1. bare copper(111), bis(ethylcyclopentadienyl)ruthenium adsorbed on a full inhibitor layer of butylsilane (bound by SiH3(nBu) → SiC4H11* + ½ H2; 6.1 per nm²), less one molecule per cell,, slab cell with a surface area of 1.48 nm²: transition-state theory on optB88-vdW//r2SCAN+rVV10 (remark: not checked against measurements; with estimated vibrations) Arrhenius E_a for molecular desorption at 250 °C 1.01 eV, log10 k_des (k_des in s⁻¹) for desorption of the intact molecule at 150 °C 6.2, log10 k_des (k_des in s⁻¹) for desorption of the intact molecule at 250 °C 8.5, log10 k_des (k_des in s⁻¹) for desorption of the intact molecule at 350 °C 10.1
2. bare ruthenium(0001), Si(NCO)4 adsorbed on a full inhibitor layer of (dimethylamino)trimethylsilane (bound by SiMe3(NMe2) → SiC5H14N* + ½ H2; 1.9 per nm²), less one molecule per cell,, slab cell with a surface area of 1.57 nm²: transition-state theory on optB88-vdW//r2SCAN+rVV10 (remark: not checked against measurements; with estimated vibrations) Arrhenius E_a for molecular desorption at 250 °C 3.43 eV, log10 k_des (k_des in s⁻¹) for desorption of the intact molecule at 150 °C -18.0, log10 k_des (k_des in s⁻¹) for desorption of the intact molecule at 250 °C -10.1, log10 k_des (k_des in s⁻¹) for desorption of the intact molecule at 350 °C -4.8
3. amorphous InGaZnO4 surface with an OH density of 6.9 nm⁻², bis(ethylcyclopentadienyl)ruthenium adsorbed on a full inhibitor layer of aniline (bound by aniline + OH* → C6H6N* + H2O; 4.3 per nm²), less one molecule per cell,, slab cell with a surface area of 1.16 nm²: transition-state theory on rev-vdW-DF2//r2SCAN+rVV10 (remark: not checked against measurements; crowded by its periodic images; one patch of a glass that a learned potential made; the slab has a lower form; with estimated vibrations) Arrhenius E_a for molecular desorption at 250 °C 0.73 eV, log10 k_des (k_des in s⁻¹) for desorption of the intact molecule at 150 °C 9.5, log10 k_des (k_des in s⁻¹) for desorption of the intact molecule at 250 °C 11.2, log10 k_des (k_des in s⁻¹) for desorption of the intact molecule at 350 °C 12.3
4. model native oxide of W: a-WO3, 4.1 OH nm⁻², H2O adsorbed on a full inhibitor layer of 3-hexyne (bound by hexyne + H* → C6H11*; 2.7 per nm²), slab cell with a surface area of 1.46 nm²: transition-state theory on optB88-vdW//r2SCAN+rVV10 (remark: r2SCAN+rVV10 missed its lab check on layers' densities and losses; one patch of a glass that a learned potential made) Arrhenius E_a for molecular desorption at 250 °C 0.35 eV, log10 k_des (k_des in s⁻¹) for desorption of the intact molecule at 150 °C 11.2, log10 k_des (k_des in s⁻¹) for desorption of the intact molecule at 250 °C 12.1, log10 k_des (k_des in s⁻¹) for desorption of the intact molecule at 350 °C 12.6, log10 k_des (k_des in s⁻¹) for desorption of the intact molecule at 450 °C 13.0